Task: estimate the r2SCAN+rVV10 result for Ba$_{2}$Mn$_{2}$Sb$_{2}$O (P6$_{3}$/mmc) (at 300 K).
Answer: a-axis lattice thermal conductivity of a single 100 nm grain 3.2 W/m-K, lattice contribution to the thermal conductivity along b within one grain of size 100 nm 3.2 W/m-K and intragranular κ$_{lat}$ along the c axis (grain size 100 nm) 2.3 W/m-K

Task: estimate the r2SCAN+rVV10 result for I-Cu$_{2}$WS$_{4}$ (at 300 K).
Answer: a-axis lattice thermal conductivity of a single 100 nm grain 6.4 W/m-K, lattice contribution to the thermal conductivity along b within one grain of size 100 nm 6.4 W/m-K and intragranular κ$_{lat}$ along the c axis (grain size 100 nm) 0.83 W/m-K